compound & space group & system & functional & remark & result \\
\hline
(11$\bar{2}$0) CrMo$_{3}$N$_{4}$ surface & P$\bar{6}$m2 & 4.2 Å film & GGA-PBE & doubtful & DOS within ~0.2 eV of E$_{F}$ 0.490 states/eV per atom \\
(110) L21 AlFe$_{2}$Cr surface & - & 7.9 Å film & GGA-PBEsol & doubtful & DOS within ~0.2 eV of E$_{F}$ 0.929 states/eV per atom; spin polarisation in the vicinity of the Fermi level -43.08 %; max. atomic spin moment m$_{s}$ 1.650 Bohr magnetons \\
(10$\bar{1}$0) MoTiN$_{2}$ surface & P$\bar{3}$m1 & 4.9 Å film & GGA-PBE & - & DOS within ~0.2 eV of E$_{F}$ 0.512 states/eV per atom \\
Bi$_{2}$LaLi & P4/nmm & - & GGA-PBE & - & DOS within ~0.2 eV of E$_{F}$ 0.309 states/eV per atom \\
ordered NiGe$_{0.5}$Si$_{0.5}$ & P2$_{1}$/m & - & r²SCAN & - & DOS within ~0.2 eV of E$_{F}$ 0.273 states/eV per atom \\
MgCuSe2 & Pmn21 & (100) surface, 4.0 Å film & GGA-PBEsol & - & DOS within ~0.2 eV of E$_{F}$ 0.640 states/eV per atom \\
MnFeCoNi & Pmm2 & - & GGA-PBEsol & - & DOS within ~0.2 eV of E$_{F}$ 1.214 states/eV per atom; average electron speed at the Fermi level 2.255 10⁵ m/s; spin polarisation in the vicinity of the Fermi level 31.00 %; max. atomic spin moment m$_{s}$ 2.126 Bohr magnetons \\
(0001) SnCu$_{3}$ surface & P6$_{3}$/mmc & 8.6 Å film & GGA-PBEsol & - & DOS within ~0.2 eV of E$_{F}$ 0.282 states/eV per atom \\
(110) FeMnV$_{2}$ surface & P4/mmm & 4.0 Å film & LDA & - & DOS within ~0.2 eV of E$_{F}$ 1.110 states/eV per atom; max. atomic spin moment m$_{s}$ 0.000 Bohr magnetons \\
AuCo$_{3}$ & Pm$\bar{3}$m & - & GGA-PBEsol & - & DOS within ~0.2 eV of E$_{F}$ 1.060 states/eV per atom; average electron speed at the Fermi level 3.450 10⁵ m/s; spin polarisation in the vicinity of the Fermi level -74.49 %; G$_{Hill}$ 107.1 GPa; E$_{Hill}$ 275.3 GPa; elastic stiffness coefficient c$_{11}$ 311.3 GPa \\
MoTa & - & film, in (100) orientation,, about 10 Å thick & LDA (VWN) & - & DOS within ~0.2 eV of E$_{F}$ 1.280 states/eV per atom \\
(100) α-WP$_{2}$ surface & - & 3.7 Å film & GGA-PBE & - & DOS within ~0.2 eV of E$_{F}$ 0.579 states/eV per atom \\
(010) In$_{2}$Cu surface & C2/m & 6.9 Å film & RPBE & doubtful & DOS within ~0.2 eV of E$_{F}$ 0.414 states/eV per atom \\
TiO$_{2}$ & - & film, in (100) orientation,, about 14 Å thick, with Se for the outermost O & rVV10 & - & DOS within ~0.2 eV of E$_{F}$ 0.341 states/eV per atom \\
SnZrSe$_{2}$Te$_{2}$ & Pm & 2D sheet, 1 layer & GGA-PBE & - & DOS within ~0.2 eV of E$_{F}$ 0.254 states/eV per atom \\
(11$\bar{2}$0) W$_{2}$CO surface & P3m1 & 8.8 Å film & r²SCAN & - & DOS within ~0.2 eV of E$_{F}$ 0.293 states/eV per atom \\